Q: What does r2SCAN meta-GGA give for an O atom (bonded to 3 Ga; 3.34 Å from the defect) at interstitial H (charge +1; as a hydroxyl; nearest metals Ga at 2.4 Å, Zn at 2.5 Å, Zn at 2.5 Å, Ga at 2.6 Å and Ga at 2.8 Å) in amorphous ternary oxide containing gallium and zinc in a mole ratio of 5 to 1 (remark: such values missed their lab check; a learned potential made the glass)?
A: The ¹⁷O quadrupolar coupling constant C_Q is 3.39 MHz and the EFG asymmetry parameter η is 0.51.

Q: What does HSE06 on r2SCAN geometries give for an O atom (bonded to 4 In; 3.32 Å from the defect) at interstitial H (charge -1; as H on metal; nearest metals In at 1.8 Å, In at 2.1 Å, In at 2.8 Å, In at 3.1 Å and In at 3.2 Å) in amorphous ternary oxide containing indium and zinc in a mole ratio of 5 to 1 (remark: such values missed their lab check; a learned potential made the glass; usually not the lowest form at this charge)?
A: The ¹⁷O quadrupolar coupling constant C_Q is 2.33 MHz.

Q: What does LAK on r2SCAN geometries give for an O atom (bonded to 1 In and 2 Ga; 2.86 Å from the defect) at interstitial H (charge -1; as a hydroxyl; nearest metals Ga at 2.4 Å, Ga at 2.5 Å, Ga at 2.8 Å, In at 2.9 Å and In at 3.2 Å) in amorphous ternary oxide containing indium and gallium in a mole ratio of 1 to 2 (remark: such values missed their lab check; a learned potential made the glass; metals trap two of the electrons, and in HSE06 such forms are almost never as stable as charge +1; includes a lasting rearrangement of the glass)?
A: The ¹⁷O quadrupolar coupling constant C_Q is 4.99 MHz.

Task: estimate the r2SCAN meta-GGA result for an O atom (bonded to 1 In and 2 Ga; 2.71 Å from the defect) at an O vacancy holding one H (charge +1; as H on metal; the missing O was bonded to 1 In and 2 Ga; nearest metals Ga at 1.7 Å, Ga at 2.1 Å, In at 2.5 Å, Ga at 3.0 Å and Zn at 3.6 Å) in amorphous indium gallium zinc oxide with an atomic ratio of In:Ga:Zn = 3:2:1 (remark: such values missed their lab check; a learned potential made the glass; the sign means little, as η is near 1).
Answer: ¹⁷O quadrupolar coupling constant C_Q 4.43 MHz and EFG asymmetry parameter η 0.99

Q: What does LAK on r2SCAN geometries give for an O atom (bonded to 1 In and 3 Zn; 3.66 Å from the defect) at interstitial H (charge -1; as a hydroxyl; nearest metals Zn at 2.3 Å, Zn at 2.5 Å, Zn at 2.5 Å, Zn at 2.5 Å and In at 2.8 Å) in amorphous ternary oxide containing indium and zinc in a mole ratio of 1 to 5 (remark: such values missed their lab check; a learned potential made the glass; it may ionize in a larger cell; metals trap two of the electrons, and in HSE06 such forms are almost never as stable as charge +1; includes a lasting rearrangement of the glass)?
A: The ¹⁷O quadrupolar coupling constant C_Q is -2.41 MHz.

Q: What does LAK on r2SCAN geometries give for an O atom (bonded to 1 Ga and 3 Zn; 2.46 Å from the defect) at an O vacancy holding two H (charge +2; as one H on metal and a hydroxyl; the missing O was bonded to 2 Ga and 1 Zn; nearest metals Ga at 1.9 Å, Ga at 1.9 Å, Ga at 2.9 Å, Zn at 3.0 Å and Zn at 3.3 Å) in amorphous Ga-Zn oxide (Ga:Zn = 1:2) (remark: such values missed their lab check; a learned potential made the glass)?
A: The ¹⁷O quadrupolar coupling constant C_Q is 2.88 MHz.

Task: estimate the HSE06 on r2SCAN geometries result for an O atom (bonded to 2 Ga and 2 Zn; 2.67 Å from the defect) at interstitial H (charge -1; as H on metal; nearest metals Ga at 1.6 Å, Zn at 2.1 Å, Ga at 2.9 Å, Zn at 3.0 Å and Zn at 3.3 Å) in amorphous ternary oxide containing gallium and zinc in a mole ratio of 1 to 1 (remark: such values missed their lab check; a learned potential made the glass; usually not the lowest form at this charge; the sign means little, as η is near 1).
Answer: ¹⁷O quadrupolar coupling constant C_Q -3.31 MHz

Q: What does r2SCAN meta-GGA give for an O atom (bonded to 3 In; 3.85 Å from the defect) at an O vacancy (charge +2; the missing O was bonded to 3 In; nearest metals In at 1.8 Å, In at 2.1 Å, In at 2.5 Å, In at 3.3 Å and Ga at 3.3 Å) in amorphous ternary oxide containing indium and gallium in a mole ratio of 2 to 1 (remark: such values missed their lab check; a learned potential made the glass; includes a lasting rearrangement of the glass)?
A: The ¹⁷O quadrupolar coupling constant C_Q is 5.79 MHz and the EFG asymmetry parameter η is 0.18.

Q: What does HSE06 on r2SCAN geometries give for an O atom (bonded to 3 Ga at 1.88 to 1.96 Å) in amorphous ternary oxide containing indium and gallium in a mole ratio of 1 to 5 (defect-free, quenched sample 6) (remark: such values missed their lab check; a learned potential made the glass)?
A: The ¹⁷O quadrupolar coupling constant C_Q is 5.92 MHz.

Task: estimate the LAK on r2SCAN geometries result for an O atom (bonded to 3 Ga and 1 Zn; 2.91 Å from the defect) at interstitial H (charge -1; as a hydroxyl; nearest metals Ga at 2.4 Å, Ga at 2.6 Å, Ga at 2.8 Å, Ga at 2.9 Å and Ga at 3.1 Å) in amorphous ternary oxide containing gallium and zinc in a mole ratio of 2 to 1 (remark: such values missed their lab check; a learned potential made the glass; metals trap two of the electrons).
Answer: ¹⁷O quadrupolar coupling constant C_Q 4.77 MHz

Q: What does HSE06 on r2SCAN geometries give for an O atom (bonded to 3 In and 1 Ga; 2.92 Å from the defect) at an O vacancy (charge +2; the missing O was bonded to 3 In and 1 Ga; nearest metals In at 2.1 Å, Ga at 2.4 Å, In at 2.5 Å, In at 2.7 Å and Ga at 3.3 Å) in amorphous In-Ga oxide (In:Ga = 3:1) (remark: such values missed their lab check; a learned potential made the glass)?
A: The ¹⁷O quadrupolar coupling constant C_Q is 1.90 MHz.

Task: estimate the HSE06 on r2SCAN geometries result for an O atom (bonded to 2 In and 1 Ga at 1.86 to 2.09 Å) in amorphous indium gallium zinc oxide with an atomic ratio of In:Ga:Zn = 2:3:1 (defect-free, quenched sample 5) (remark: such values missed their lab check; a learned potential made the glass).
Answer: ¹⁷O quadrupolar coupling constant C_Q 6.08 MHz

Task: estimate the r2SCAN meta-GGA result for an O atom (bonded to 2 In and 2 Zn at 1.92 to 2.28 Å) in amorphous In-Ga-Zn oxide (In:Ga:Zn = 2:1:3) (defect-free, quenched sample 3) (remark: such values missed their lab check; a learned potential made the glass).
Answer: ¹⁷O quadrupolar coupling constant C_Q 1.69 MHz and EFG asymmetry parameter η 0.63

Task: estimate the r2SCAN meta-GGA result for an O atom (bonded to 2 In, 1 Ga and 1 Zn; 3.10 Å from the defect) at an O vacancy holding one H (charge +1; as H on metal; the missing O was bonded to 2 In and 2 Zn; nearest metals Zn at 1.7 Å, Zn at 1.8 Å, In at 2.5 Å, In at 2.7 Å and Zn at 3.6 Å) in amorphous indium gallium zinc oxide with an atomic ratio of In:Ga:Zn = 3:1:1 (remark: such values missed their lab check; a learned potential made the glass).
Answer: ¹⁷O quadrupolar coupling constant C_Q 2.77 MHz and EFG asymmetry parameter η 0.52

Q: What does r2SCAN meta-GGA give for an O atom (bonded to 3 In and 1 Zn; 3.93 Å from the defect) at interstitial H (charge +1; as a hydroxyl; nearest metals In at 2.6 Å, In at 2.6 Å, In at 2.6 Å, In at 2.7 Å and Zn at 2.8 Å) in amorphous ternary oxide containing indium and zinc in a mole ratio of 2 to 1 (remark: such values missed their lab check; a learned potential made the glass; includes a lasting rearrangement of the glass)?
A: The ¹⁷O quadrupolar coupling constant C_Q is 4.04 MHz and the EFG asymmetry parameter η is 0.79.

Task: estimate the r2SCAN meta-GGA result for an O atom (bonded to 3 Ga; 2.95 Å from the defect) at interstitial H (charge -1; as a hydroxyl; nearest metals In at 2.4 Å, Ga at 2.6 Å, In at 2.8 Å, Ga at 3.1 Å and Ga at 3.3 Å) in amorphous In-Ga oxide (In:Ga = 1:1) (remark: such values missed their lab check; a learned potential made the glass; metals trap two of the electrons, and in HSE06 such forms are almost never as stable as charge +1; the sign means little, as η is near 1).
Answer: ¹⁷O quadrupolar coupling constant C_Q 3.81 MHz and EFG asymmetry parameter η 0.98

Task: estimate the r2SCAN meta-GGA result for an O atom (of a hydroxyl; neighbours Ga at 1.88 Å (which has 4 O), Zn at 2.00 Å (3 O); H at 0.983 Å; 0.98 Å from the defect) at two interstitial H from a split H2 (charge 0; as one H on metal and a hydroxyl; the metals nearest to either H are Zn at 1.7 Å, Zn at 1.7 Å, Zn at 2.3 Å, Ga at 2.4 Å and Ga at 2.6 Å) in low-density a-InGaZnO₄ (ρ = 5.53 g/cm³) (remark: such values missed their lab check; a learned potential made the glass; the sign means little, as η is near 1).
Answer: ¹⁷O quadrupolar coupling constant C_Q -4.40 MHz and EFG asymmetry parameter η 0.93

Q: What does HSE06 on r2SCAN geometries give for an O atom (bonded to 1 In and 2 Ga at 1.88 to 2.05 Å) in amorphous In-Ga-Zn oxide (In:Ga:Zn = 1:4:1) (defect-free, quenched sample 3) (remark: such values missed their lab check; a learned potential made the glass)?
A: The ¹⁷O quadrupolar coupling constant C_Q is 5.40 MHz.

Q: What does HSE06 on r2SCAN geometries give for an O atom (bonded to 1 In, 2 Ga and 1 Zn; 3.00 Å from the defect) at an O vacancy holding one H (charge -1; as H on metal; the missing O was bonded to 2 Ga and 1 Zn; nearest metals Ga at 1.4 Å, Ga at 2.1 Å, Zn at 2.6 Å, Ga at 2.9 Å and Ga at 3.1 Å) in amorphous In-Ga-Zn oxide (In:Ga:Zn = 1:2:1) (remark: such values missed their lab check; a learned potential made the glass; it may ionize in a larger cell; metals trap two of the electrons, and in HSE06 such forms are almost never as stable as charge +1)?
A: The ¹⁷O quadrupolar coupling constant C_Q is 2.37 MHz.

Task: estimate the r2SCAN meta-GGA result for an O atom (bonded to 4 Ga; 2.88 Å from the defect) at interstitial H (charge -1; as a hydroxyl; nearest metals Ga at 2.5 Å, Ga at 2.5 Å, Ga at 2.7 Å, Ga at 2.9 Å and Ga at 3.1 Å) in amorphous Ga2O3 (remark: such values missed their lab check; a learned potential made the glass; metals trap two of the electrons).
Answer: ¹⁷O quadrupolar coupling constant C_Q -1.27 MHz and EFG asymmetry parameter η 0.30

Q: What does LAK on r2SCAN geometries give for an O atom (bonded to 3 In and 1 Zn; 2.72 Å from the defect) at two interstitial H from a split H2 (charge 0; as one H on metal and a hydroxyl; the metals nearest to either H are Zn at 1.6 Å, In at 2.7 Å, In at 2.8 Å, Zn at 2.8 Å and In at 3.1 Å) in amorphous indium gallium zinc oxide with an atomic ratio of In:Ga:Zn = 2:1:2 (remark: such values missed their lab check; a learned potential made the glass)?
A: The ¹⁷O quadrupolar coupling constant C_Q is -2.74 MHz.

Q: What does r2SCAN meta-GGA give for an O atom (bonded to 4 In; 3.21 Å from the defect) at interstitial H (charge +1; as a hydroxyl; nearest metals Zn at 2.5 Å, In at 2.5 Å, In at 2.8 Å, In at 2.9 Å and Ga at 2.9 Å) in amorphous indium gallium zinc oxide with an atomic ratio of In:Ga:Zn = 3:1:2 (remark: such values missed their lab check; a learned potential made the glass)?
A: The ¹⁷O quadrupolar coupling constant C_Q is -1.59 MHz and the EFG asymmetry parameter η is 0.70.